Calculated properties

Task: estimate the DD-r2SCAN result for gold replacing hafnium (Au_Hf) in ordered Hf0.5Zr0.5O2 (Pc, No. 7) (spin-polarized, total moment 1 μB at charge state -2 and 0 μB at charge state -3) (remark: it has rearranged away from the named sites).
Answer: (2−/3−) level relative to the valence band maximum 3.74 eV and (2−/3−) level's depth below the conduction band minimum 2.59 eV

Task: estimate the RPBE//r2SCAN+rVV10 result for the reaction Pd(THF)2* + 2 Cl* → Pd vacancy + PdCl2(THF)2(g) at a top Pd atom (originally bonded to 4 Cl) on α-PdCl2(110) (1.55 nm² cell) (remark: not checked against measurements; a state may be metastable).
Answer: E_des of the etch product 0.16 eV

Task: estimate the LAK on r2SCAN geometries result for an In atom (bonded to 5 O; 3.94 Å from the defect) at interstitial H (charge -1; as H on metal; nearest metals Ga at 1.6 Å, In at 2.0 Å, Ga at 2.7 Å, In at 2.7 Å and Ga at 3.3 Å) in amorphous ternary oxide containing indium and gallium in a mole ratio of 1 to 1 (remark: such values missed their lab check, which had only other elements; a learned potential made the glass; usually not the lowest form at this charge).
Answer: ¹¹⁵In nuclear quadrupole coupling constant (C_Q) -238 MHz

Q: What does DFT-r2SCAN give for Ge on Y's site next to interstitial H in cubic Y2O3 (Ia-3) (in its lowest form at each charge) (remark: its two charges lie on unlike sites or axes; not checked against measurements)?
A: The (2+/0) level relative to the valence band maximum is 2.49 eV, the ∂(ε(+2/0) − E_VBM)/∂P is 43 meV/GPa and the linear pressure coefficient of E_CBM − ε(+2/0) is -16 meV/GPa.

Q: What does r2SCAN+rVV10 give for tetragonal (P42/nmc) HfO2 with Al on 12.5% of the cation sites and W on 6.25% of the cation sites (stress-free, one quasi-random Hf26Al4W2O64 cell) (remark: this method missed its lab check; the tetragonal cell is distorted, and is tetragonal only on average)?
A: The mean static relative permittivity at constant strain is 29.8, the lowest principal clamped static permittivity ε^S is 17.9, the intermediate principal value of the clamped static dielectric tensor is 29.4 and the highest principal static relative permittivity at constant strain is 42.1.

Q: What does DFT-r2SCAN give for a Ga atom (neighbours O at 1.82, 1.88 and 1.89 Å; H at 1.57 Å; nearest metal Zn at 3.15 Å; 1.57 Å from the defect) at interstitial H (charge -1; as H on metal; nearest metals Ga at 1.6 Å, Zn at 2.9 Å, Zn at 3.1 Å, Ga at 3.2 Å and Zn at 3.4 Å) in amorphous ternary oxide containing gallium and zinc in a mole ratio of 1 to 2 (remark: not checked against measurements; a learned potential made the glass; usually not the lowest form at this charge; without the cell's charged background, about 0.2 eV higher per unit of positive charge; with the core hole its sign may differ)?
A: The initial-state Ga 1s core-level shift (CLS) from the mean Ga binding energy in the defect-free film is -0.46 eV and the ΔEB(Ga 1s, initial state) with respect to the same site in the defect-free cell is -0.69 eV.

Task: estimate the DFT-r2SCAN result for copper on the gallium sublattice at the Ga-core Lomer dislocation in GaP (gallium(III) phosphide) (F-43m, No. 216) (Burgers vector 1/2⟨110⟩, line along ⟨110⟩, glide plane (001), core structure: 5/7 ring, one defect per 15.4 Å of line) (remark: not checked against measurements; includes the potential of a charged line, which depends on the cell; the crystal between the cell's cores is strongly sheared).
Answer: (+1/-1) transition level above the bulk valence band maximum for the defect at the dislocation core 0.57 eV and (-1/-2) transition level above the bulk valence band maximum for the defect at the dislocation core 0.93 eV

Task: estimate the ωB97M-V//ωB97X-D3(BJ) result for the gas-phase dissociative electron attachment e⁻ + MnCp(CO)2(OH2) → Mn(CO)2(OH2) + Cp⁻ (remark: not checked against measurements; the double hybrid and the other functionals disagree; spin-contaminated).
Answer: thermochemical threshold Eth(0 K) 2.04 eV

Task: estimate the DFT-r2SCAN result for TaN (tantalum mononitride) (P-6m2, No. 187) (WC prototype, [2-1-13] tensile loading, all other stresses zero) (remark: past the first instability in r2SCAN).
Answer: shortest Ta–N bond length at peak stress among bonds present in the unstrained crystal 2.17 angstrom and d_max(Ta–N) at peak stress over pairs that are neighbors at zero strain 2.57 angstrom

Task: estimate the PBEsol on HSE06 geometries result for the carbon–gallium complex (C_O–Ga_Al) in corundum (aluminum oxide) (charge +1, spin 1/2, about C1 symmetry, nucleus: Al with 5 O at 1.87 to 2.01 Å and 1 C at 1.94 Å, 1.94 Å from the atom with the most spin) (remark: this charge is never the stable one).
Answer: quadrupole coupling constant CQ(²⁷Al) -12.2 MHz and local spin population from Voronoi analysis 0.002 electrons

Q: What does optB88-vdW//rev-vdW-DF2 give for the reaction Sc(Me-amd)Cp2* → Sc(Me-amd)(Cp)* + (Cp)* on Al/Sc-terminated Al3Sc(111) precovered with 3.4 C2H5 per nm² (2.03 nm² cell, Me-amd: N,N'-dimethylacetamidinate) (remark: the same calculation in rev-vdW-DF2 missed its lab check on clean surfaces' barriers)?
A: The ETS − EIS, with the adsorbed reactant as initial state is 1.12 eV.

Q: What does DFT-r2SCAN give for an excess Rh atom in non-crystalline Al3O3N (q = +1, EF = Eg/2 above the VBM, average of the lowest-energy sites of all cells) (remark: not checked against measurements; a learned potential made the glass)?
A: The heat of solution relative to bulk Rh is 2.75 eV and the solution energy (atomic Rh reference) is -2.66 eV.

Q: What does LAK on r2SCAN geometries give for a Zn atom (neighbours O at 1.93, 1.94, 2.21 and 2.34 Å; H at 1.75 Å; nearest metal Ga at 2.85 Å; 1.75 Å from the defect) at an O vacancy holding two H (charge +1; as H2; the missing O was bonded to 2 Ga and 2 Zn; nearest metals Ga at 2.2 Å, Ga at 2.3 Å, Zn at 2.3 Å, Zn at 2.4 Å and Zn at 3.4 Å) in amorphous Ga-Zn oxide (Ga:Zn = 2:1) (remark: a learned potential made the glass; this form is never the stable one in HSE06)?
A: The s-channel spin population in the atom's projector augmented-wave sphere is 0.039 electrons, the p component of the local spin magnetization in the PAW sphere is 0.032 electrons and the d spin density integrated over the atom's PAW sphere is 0.016 electrons.

Task: estimate the DFT-HSE06 result for Ga on Zr's site next to a vacancy of O in monoclinic ZrO2 (P21/c) (charge +2, spin 1/2, on the O site with 3 Zr at a mean 2.09 Å, about C1 symmetry, nucleus: O with 1 Ga at 1.97 Å and 2 Zr at 2.18 to 2.68 Å, with the most spin).
Answer: integrated p spin density inside the atomic PAW sphere 0.688 electrons

Task: estimate the DFT (LDA) result for wurtzite AlN co-doped with Sr (25% of cation sites) and Sn (25% of cation sites) (cell and ions relaxed to zero stress, single Al24Sr12Sn12N48 SQS cell) (remark: the same calculation in HSE06 missed its lab check).
Answer: calculated E_gap (counting any defect levels) 0.09 eV

Task: estimate the B3LYP-D4/C-PCM with no outer waters result for aqueous [VF(OH)3(H2O)]⁻ (trigonal bipyramidal, triplet).
Answer: highest harmonic vibrational frequency 3825 cm^-1

Q: What does r2SCAN with HSE06 band edges give for Se on O's site in Aurivillius-phase SrBi2Ta2O9 (Cmc21) (on the 8b site with 1 Ta neighbours at a mean 1.89 Å) (remark: a further charge may be stable)?
A: The highest stable charge q is 6 e and the lowest stable charge state is 0.00 e.

Task: estimate the transition-state theory on r2SCAN+rVV10 result for the reaction PCl3(g) → PCl2* + Cl* (dissociative adsorption; PCl2 goes to the Ge adatom and Cl to the Ge rest atom) at an adatom and the nearest rest atom (bare Ge and bare Ge) on clean adatom-covered Ge(111)-(2×2) surface (1.66 nm² supercell) (remark: this method missed its lab check on barriers; a barrierless path may exist).
Answer: lg(r/s⁻¹) per free surface site, gas → TS, 1 Torr, 300 °C -0.4, lg(r/s⁻¹) per free surface site, gas → TS, 1 Torr, 400 °C -0.1, lg(r/s⁻¹) per free surface site, gas → TS, 1 Torr, 500 °C 0.1, log10[k(300 °C)/s⁻¹], starting from the adsorbed state 5.7, log10[k(400 °C)/s⁻¹], starting from the adsorbed state 6.6 and log10[k(500 °C)/s⁻¹], starting from the adsorbed state 7.3

Q: What does DFT-r2SCAN give for the silicon–tin complex (Si_Zn–Sn_Zn) in wurtzite zinc(II) oxide (charge +2, Cs symmetry, local vibrational mode: the 6th highest of 6, mostly of atoms other than the defect's Si, in a phonon gap) (remark: its lab check passed, but had no case like this)?
A: The wave number within the harmonic approximation is 282 cm^-1 and the harmonic frequency with the defect's ²⁸Si replaced by ³⁰Si is 281 cm^-1.

Task: estimate the harmonic transition-state theory on optB88-vdW//rev-vdW-DF2 result for H elimination from adsorbed Ir(hfac)(CO)2, Ir(hfac)(CO)2* → Ir(CF3C(O)CC(CF3)O)(CO)2* + H*, on Ir(111) at an O precoverage of 5.0 nm⁻² (1.61 nm² cell, hfac: hexafluoroacetylacetonate) (remark: the same calculation in rev-vdW-DF2 missed its lab check on clean surfaces' barriers; the barrier may be far too high, as the path may not begin at the reactant's lowest pose; may be too fast, as any rise to the separated fragments isn't counted).
Answer: log10 of the forward rate constant in s⁻¹ at 200 °C -1.2, log10 of the forward rate constant in s⁻¹ at 300 °C 1.2, log10 of the forward rate constant in s⁻¹ at 400 °C 3.0 and common logarithm of the reaction probability per surface collision from the gas phase at 300 °C, layer blocking not included 0.0

Task: estimate the ωB97M-V/SMD//B3LYP-D4 with no outer waters result for NH2OH binding to [Cr(NH2OH)(H2O)5]³⁺ in water (giving [Cr(NH2OH)2(H2O)4]³⁺ + H2O) (ligand, in any protonation state: hydroxylamine) (remark: this method missed its lab check; the method's mean absolute error on like measurements is 9.3 log units).
Answer: log stability constant (log₁₀ K) at 25 °C 6.7 and ΔrG⦵(25 °C) -38.4 kJ mol⁻¹

Task: estimate the r2SCAN on HSE06 geometries result for the indium–zinc complex (In_Ga–Zn_Ga) in monoclinic gallium(III) oxide (charge 0, spin 1/2, on the Ga site with 4 O at a mean 1.84 Å and the Ga site with 6 O at a mean 2.00 Å, about Cs symmetry, nucleus: Ga with 6 O at 1.88 to 2.10 Å, 4.35 Å from the atom with the most spin, mean of 2 alike) (remark: the sign means little, as η is near 1).
Answer: ⁶⁹Ga nuclear quadrupole coupling eQV_zz/h -16.5 MHz

Q: What does harmonic transition-state theory on rev-vdW-DF2 give for the reaction Ru(Me-amd)2(CO)2* + O* → Ru(CH3NC(CH3)NCH2)(Me-amd)(CO)2* + OH* on Ru(0001) (Me-amd: N,N'-dimethylacetamidinate) (remark: this method missed its lab check on barriers; the barrier may be far too high, as the path may not begin at the reactant's lowest pose)?
A: The log10 of the site-normalized forward rate constant in s⁻¹ at unit coverages, 200 °C is 0.2, the log10 of the site-normalized forward rate constant in s⁻¹ at unit coverages, 300 °C is 2.4, the log10 of the site-normalized forward rate constant in s⁻¹ at unit coverages, 400 °C is 4.0 and the log10 of the reverse rate constant in s⁻¹ at 300 °C, per site at unit coverages is 4.2.

Task: estimate the optB86b-vdW result for a 4-layer stack of GaSe in AbbA BaaB AbbA BaaB stacking (sites lettered from the bottom, anions in capitals) (remark: not checked against measurements; sensitive to the choice of valence shells).
Answer: binding energy per interface between layers 18.58 meV Å⁻²

Q: What does r2SCAN+rVV10 give for the band of the Si-H stretch of SiH bonded to three Si (6 modes per cell) at the reacting site before the step Si-H* + Ru(EtCp)(dmpd) → Si-Ru(EtCp)* + Hdmpd (dmpd = 2,4-dimethylpentadienyl) on 2×1-reconstructed (100) face of silicon with one hydrogen atom chemisorbed on every dimer atom (1.2 nm² surface cell)?
A: The ⟨d⟩ of the stretching bonds is 1.493 angstrom and the bond-projected interatomic force constant in Cartesian coordinates is 16.1 eV/Å².

Task: estimate the r2SCAN+rVV10 result for a shorted metal-ferroelectric-metal structure of Pca2_1 Hf0.5Zr0.5O2(001) with Ti(0001) as top and bottom electrodes (8 cation planes thick, ordered alloy, hcp Ti strained to fit the film, abrupt single-domain model, polarization counted from cubic fluorite, polarized from bottom to top, with one O moved from the film's outermost layer into the electrode at the top interface, one per 79 Å², neutral cell, planes counted from the interface that the polarization points away from) (remark: not checked against measurements; the film became distorted at an interface).
Answer: out-of-plane polar cation–anion displacement in cation layer 2 0.26 angstrom, out-of-plane polar cation–anion displacement in cation layer 3 0.27 angstrom, out-of-plane polar cation–anion displacement in cation layer 4 0.28 angstrom, out-of-plane polar cation–anion displacement in cation layer 5 0.28 angstrom, out-of-plane polar cation–anion displacement in cation layer 6 0.27 angstrom and out-of-plane polar cation–anion displacement in cation layer 7 0.18 angstrom

Q: What does DFT-r2SCAN give for the sulfur–hydrogen complex (S_N–H_i) in BN (boron nitride) (F-43m, No. 216) (charge 0, atom: S with 4 B at 1.77 to 2.00 Å, part of the defect)?
A: The net Bader charge on S in the ground state is -1.32 e.

Task: estimate the r2SCAN+rVV10 result for a (001)-oriented ferroelectric PbZr0.5Ti0.5O3 film (P4mm) sandwiched between short-circuited TiC(001) electrodes (17 cation planes thick, ending in (Zr,Ti)O2, ordered alloy, rock-salt TiC strained to fit the film, abrupt single-domain model, at the interface that the polarization points toward) (remark: not checked against measurements; the electrode is strained by up to 7.7%).
Answer: surface density of contacts between the film's O and the electrode's Ti 12.6 per nm², closest O(film)···Ti(electrode) contact 2.56 angstrom, average O–Ti contact length (O in the film, Ti in the electrode) 2.56 angstrom, area-normalized count of contacts between Ti in the film and Ti in the electrode 12.6 per nm², minimum Ti–Ti contact distance across the film/electrode interface 3.06 angstrom and avg. film-to-electrode Ti–Ti contact length 3.06 angstrom

Task: estimate the r2SCAN+rVV10 on rescaled r2SCAN geometries result for bromine trapped by the silicon vacancy in NiSi (nickel monosilicide) (Pnma, No. 62) (Br with 6 Ni and 2 Si neighbors, incl. vacancy formation, μ_Br from HBr with H2 released, μ_Si from pure Si) (remark: not checked against measurements).
Answer: E_sol (no ZPE) 3.59 eV and solution energy including r2SCAN zero-point energy 3.59 eV

Q: What does DFT-PBEsol give for Co (P63/mmc) (in tension along [2-1-13], other stresses relaxed)?
A: The lateral strain ε_lat normal to the plane containing the load axis and [01-10] at 1% longitudinal tensile strain is -0.3 %, the lateral strain ε_lat normal to the plane containing the load axis and [01-10] at 2.5% longitudinal tensile strain is -0.8 %, the lateral strain ε_lat normal to the plane containing the load axis and [01-10] at 5% longitudinal tensile strain is -1.7 % and the lateral strain ε_lat normal to the plane containing the load axis and [01-10] at 7.5% longitudinal tensile strain is -3.0 %.

Q: What does r2SCAN+rVV10 give for a Cl atom (bonded to 2 Al of the surface) of reacted Si2Cl6 (split into Cl4Si2 (on Al and N) and 2 × Cl (on Al)) on pristine AlN (10-10) facet (1.08 nm⁻² coverage) (remark: other products may be lower)?
A: The d_min(Cl_ads–Al_surf) is 2.41 angstrom, the d_max(Cl–Al_surf) is 2.45 angstrom and the z coordinate relative to the highest non-hydrogen atom of the slab without adsorbate is 1.9 angstrom.

Q: What does B3LYP-D4/C-PCM give for the second transition state in the aqueous oxidation of the Si-H bond of Si(SiH3)(OH)2-H (a cluster model of silicon) by peracetic acid (3 further explicit waters, etchant at 1 mol/L, multistep oxidation; at this point: H-O forms, Si-H breaks and O-O breaks)?
A: The silicon–hydrogen separation along the bond to the leaving group is 1.555 angstrom and the imaginary-mode frequency νi (magnitude) is 530 cm^-1.